Computed values

LaCeSe$_2$F$_2$ (P4mm, #99); r²SCAN; electron effective mass: 0.59 m_0
La$_2$Al$_2$Se (R-3m, #166); r2SCAN+rVV10; unscreened plasma energy of the conduction electrons: 2.65 eV; lowest plasmon energy: 12.36 eV; plasmonic figure of merit −ε′/ε″ at 633 nm: 0.17; fraction of incident sunlight absorbed by an opaque specimen: 51 %; luminous transmittance of a 10 nm thick film: 39 %; spectral width of the indefinite-permittivity range: 0.00 eV
HfZrZn2Al (Amm2); r²SCAN; minimum Zn–Zn interatomic distance: 2.50 angstrom; d$_{NN}$(Zn–Al): 2.61 angstrom; d$_{NN}$(Hf–Zn): 2.85 angstrom; d$_{NN}$(Zr–Zn): 2.86 angstrom
CaAuIn (Pnma, #62); r²SCAN; wavelength of the reflectance dip: 660 nm; reflectance at the dip: 49 %
SrGaSiH (P3m1, #156); r²SCAN; effective mass of holes in the a–b plane: 0.54 m_0; effective mass of holes in the c direction: 0.58 m_0
YInTe2 (Amm2); r2SCAN+rVV10; calculated E$_g$: 0.14 eV
YZrSbO$_6$ (P-31c, #163); r2SCAN shifted to the HSE06 gap; direct absorption onset at α = 1 μm⁻¹: 5.58 eV; calculated E$_{onset}$ − E$_g$: 0.13 eV; direct absorption onset at α = 10 μm⁻¹: 5.97 eV; absorption coefficient at 589 nm from direct transitions: 0.00 per μm; ideal solar cell efficiency for a 0.5 μm thick absorber with direct absorption only: 0.0 %
KHg$_2$InSe$_4$ (I222, #23); r2SCAN+rVV10; m*$_{DOS}$ (electrons): 0.28 m_0; effective density of states at the conduction band edge at room temperature: 3.8e+18 per cm³; energy separation to the next conduction band: 2.11 eV; effective mass of a hole (m*$_h$): 1.7 m_0; hole density-of-states effective mass: 1.7 m_0; valence band effective density of states N$_v$ at room temperature: 5.5e+19 per cm³
Sn$_3$Se (Pmm2, #25); r2SCAN+rVV10; ρλ along the worst axis: 15.9 ×10⁻¹⁶ Ω m²
La$_3$AuZn (Cmcm, #63); r²SCAN; density of states at the Fermi level with spin-orbit coupling: 0.74 per eV per atom
Ba3MgUS6 (R-3c); r2SCAN+rVV10 shifted to the HSE06 gap; n(E ⊥ c) at 589 nm: 2.28; n (E ∥ c, λ = 589 nm): 2.39
Na$_3$CoSn$_3$S$_8$ (R-3m, #166); r²SCAN; m*$_{DOS}$ (electrons): 1.8 m_0; effective density of states at the conduction band edge at room temperature: 6.2e+19 per cm³; ΔE to next CB (same spin): 0.11 eV; effective mass of a hole (m*$_h$): 2.0 m_0; hole density-of-states effective mass: 4.1 m_0; valence band effective density of states N$_v$ at room temperature: 2.1e+20 per cm³
ScZrZn$_2$ (Cmcm, #63); r²SCAN; n(Sc 3d) per atom summed over filled states: 2.1; occupied Sc 3d band centre relative to E$_F$: -1.54 eV; n(Zr 4d) per atom summed over filled states: 3.6; occupied Zr 4d band centre relative to E$_F$: -1.59 eV; n(Zn 3d) per atom summed over filled states: 9.9; occupied Zn 3d band centre relative to E$_F$: -7.19 eV
K$_2$RuONCl$_5$ (Pnma, #62); r²SCAN; principal EFG component V$_{zz}$ at the K site: 0.70 ×10²¹ V/m²; η of the EFG at K: 0.59; K NQCC (absolute value): 1.03 MHz; highest nuclear quadrupole resonance frequency of potassium: 0.542 MHz; principal EFG component V$_{zz}$ at the Ru site: 4.05 ×10²¹ V/m²; η of the EFG at Ru: 0.19
NiZnGa$_2$ (Cmcm, #63); r²SCAN; imaginary part of the interband dielectric function at 3 eV: 27; imaginary part of the interband dielectric function at 5 eV: 8.0
Cu$_5$Sn (F-43m, #216); r²SCAN; density of states at the Fermi level with spin-orbit coupling: 0.40 per eV per atom